Computed values

orthorhombic SrYCoO₄ [No. 65], ordered, space group Amm2, 67% unlike pairs
functional: PW91
remark: doubtful: it includes the strain energy of another functional's geometry
energy relative to the I4mm order: 17.06 meV/atom

orthorhombic YSc₂In₂N₅ [No. 38]
functional: r2SCAN
energy relative to the I4mm order: 0.012 meV/atom

MoWO5 [Cmmm]
functional: vdW-DF-cx+U
remark: doubtful: it includes the strain energy of another functional's geometry
energy relative to the I4mm order: -3.141 meV/atom

orthorhombic La₄BiSb [No. 63]
functional: AM05
remark: doubtful: it includes the strain energy of another functional's geometry
energy relative to the I4mm order: 2.100 meV/atom

tetragonal BaCaHf₂O₆ [No. 99], ordered, space group P4mm, 67% unlike pairs
functional: r2SCAN
remark: doubtful: it includes the strain energy of another functional's geometry
energy relative to the I4mm order: -1.445 meV/atom